First-principles data

CdNi2Ga in P4/mmm | HSE | second-order elastic constant C13 117.4 GPa | second-order elastic constant C33 167.8 GPa | second-order elastic constant C44 77.06 GPa | Poisson's ratio νH in the Hill approximation 0.350 | longitudinal sound velocity vl (polycrystalline) 4.600 km/s | vt (polycrystal) 2.210 km/s
Zn3Cd3S5Se in P3m1, No. 156 | GGA-PBEsol | second-order elastic constant C13 45.47 GPa | second-order elastic constant C33 119.9 GPa | second-order elastic constant C44 19.09 GPa | Poisson's ratio νH in the Hill approximation 0.345 | longitudinal sound velocity vl (polycrystalline) 4.489 km/s | vt (polycrystal) 2.181 km/s
Y3O4I in P4/mmm, No. 123 | GGA-PBEsol | second-order elastic constant C13 22.07 GPa | second-order elastic constant C33 81.41 GPa | second-order elastic constant C44 6.47 GPa | Poisson's ratio νH in the Hill approximation 0.317
B2PN in I-42d, No. 122 | r²SCAN | second-order elastic constant C13 115.0 GPa | second-order elastic constant C33 483.8 GPa | second-order elastic constant C44 265.3 GPa | Poisson's ratio νH in the Hill approximation 0.133 | Vickers hardness (empirical model) 35.71 GPa | longitudinal sound velocity vl (polycrystalline) 13.18 km/s
BeMg2Zn2Te5 in R3m | GGA-PBEsol | second-order elastic constant C13 27.98 GPa | second-order elastic constant C33 87.51 GPa | second-order elastic constant C44 12.75 GPa | Poisson's ratio νH in the Hill approximation 0.327 | longitudinal sound velocity vl (polycrystalline) 3.775 km/s | vt (polycrystal) 1.915 km/s
TiSi3C4 in P-4m2 | GFN1-xTB (tight binding) | second-order elastic constant C13 133.3 GPa | second-order elastic constant C33 259.0 GPa | second-order elastic constant C44 83.76 GPa | Poisson's ratio νH in the Hill approximation 0.299 | longitudinal sound velocity vl (polycrystalline) 9.513 km/s | vt (polycrystal) 5.092 km/s
BiHgNaF6 in P3, No. 143 | GGA-PBEsol | second-order elastic constant C13 65.35 GPa | second-order elastic constant C33 123.3 GPa | second-order elastic constant C44 27.54 GPa | Poisson's ratio νH in the Hill approximation 0.346 | longitudinal sound velocity vl (polycrystalline) 3.938 km/s | vt (polycrystal) 1.909 km/s
GaInNa2Se4 in I-4, No. 82 | GGA-PBEsol | second-order elastic constant C13 24.97 GPa | second-order elastic constant C33 22.07 GPa | second-order elastic constant C44 14.17 GPa | Poisson's ratio νH in the Hill approximation 0.365 | longitudinal sound velocity vl (polycrystalline) 3.008 km/s | vt (polycrystal) 1.386 km/s
Zr2CuN in R3m, No. 160 | GGA-PBEsol | second-order elastic constant C13 97.75 GPa | second-order elastic constant C33 223.5 GPa | second-order elastic constant C44 27.80 GPa | polarization-averaged intraband plasma energy 2.655 eV | ħω_p,ab 2.876 eV | Drude plasma frequency for light polarized along c 2.148 eV
SnPb3O6 in R-3, No. 148 | DFT-LDA | second-order elastic constant C13 55.58 GPa | second-order elastic constant C33 177.6 GPa | second-order elastic constant C44 56.85 GPa | Poisson's ratio νH in the Hill approximation 0.282 | longitudinal sound velocity vl (polycrystalline) 4.303 km/s | vt (polycrystal) 2.371 km/s
AgNa2AsS4 in I-4, No. 82 | GGA-PBEsol | second-order elastic constant C13 23.52 GPa | second-order elastic constant C33 30.70 GPa | second-order elastic constant C44 10.63 GPa | longitudinal sound velocity vl (polycrystalline) 3.692 km/s
CaBiO3 in R3 | GGA-PBEsol | second-order elastic constant C13 64.16 GPa | second-order elastic constant C33 117.6 GPa | second-order elastic constant C44 48.44 GPa | Poisson's ratio νH in the Hill approximation 0.308 | longitudinal sound velocity vl (polycrystalline) 4.815 km/s | vt (polycrystal) 2.537 km/s
NiCo3Mn4 in P4/mmm, No. 123 | GGA-PBEsol | second-order elastic constant C13 152.2 GPa | second-order elastic constant C33 295.2 GPa | second-order elastic constant C44 133.0 GPa | largest single-site spin moment (m_max) 3.130 μ_B | Poisson's ratio νH in the Hill approximation 0.283 | longitudinal sound velocity vl (polycrystalline) 6.404 km/s
In2AgCa in R3m, No. 160 | GGA-PBEsol | second-order elastic constant C13 32.00 GPa | second-order elastic constant C33 44.45 GPa | second-order elastic constant C44 20.20 GPa | polarization-averaged intraband plasma energy 5.263 eV | ħω_p,ab 5.516 eV | Drude plasma frequency for light polarized along c 4.716 eV
hcp Ag in P63/mmc, No. 194 | GGA-PBEsol | second-order elastic constant C13 80.92 GPa | second-order elastic constant C33 196.1 GPa | second-order elastic constant C44 31.31 GPa | Poisson's ratio νH in the Hill approximation 0.362 | longitudinal sound velocity vl (polycrystalline) 3.915 km/s | vt (polycrystal) 1.820 km/s; vs observed: Ag (Fm-3m): longitudinal speed of sound 3.6 km/s (approximate); Ag (fcc, Fm-3m): transverse speed of sound 1690 m/s; Ag (phase not stated): Poisson's ratio 0.37 (drawn, annealed)
Ti2CN4 in P-3m1, No. 164 | GGA-PBEsol | second-order elastic constant C13 134.9 GPa | second-order elastic constant C33 381.6 GPa | second-order elastic constant C44 12.42 GPa | Poisson's ratio νH in the Hill approximation 0.429 | longitudinal sound velocity vl (polycrystalline) 7.672 km/s | vt (polycrystal) 2.710 km/s